First-principles data

Formula  Space group  Method  Remark  Energy of mixing from Sc2Ru6B and Ti2Ru6B in the Fm-3m structure [meV/atom]
cubic ScTiRu6B  F-43m  LAK  doubtful: it includes the strain energy of another functional's geometry  10.11